First-principles data

compound  symmetry  system  method  remark  result
CaPd₂Ag₄  I4/mmm  neutral silver antisite on the palladium site (AgPd), 28-atom supercell  HSE06  -  electronic DOS in a window of about ±0.4 eV centered on the Fermi energy 0.254 states/eV per atom
LaNiRhSn₂  P4/nmm  -  r2SCAN  -  electronic DOS in a window of about ±0.4 eV centered on the Fermi energy 0.519 states/eV per atom
Al₈C₂S₇O  Cm  -  r2SCAN  doubtful: the cell and its end members may not have kept one structure  mixing enthalpy with respect to Cmc21 Al₄CO₄ and Cmc21 Al₄CS₄ 79.95 meV atom⁻¹
ullmannite-type IrSbSe  P213  (001) surface, 9.3 Å film  HSE06  -  surface energy 1.2 J/m²